First-principles data

As4 Bi3 Sb1 Se4 (Cm) by LDA (remark: doubtful: it includes the strain energy of another functional's geometry) → mixing enthalpy with respect to C2/m BiAsSe and C2/m SbAsSe 1.513 meV per atom